{"compound": "Pd5CuP2As2", "space_group": "#42", "system": "under biaxial strain of +2.4% in the (010) plane, other dimensions fixed", "method": "PBEsol", "DOS near E_F (about ±0.2 eV) [states/eV per atom]": 0.641, "energy relative to the unstrained structure [meV atom⁻¹]": 14.96, "average of the two in-plane principal stresses (tension taken as positive) [GPa]": 5.416}
{"compound": "NiRhFe2", "space_group": "#123", "method": "PBE", "magnetization M [μB per atom]": 1.88}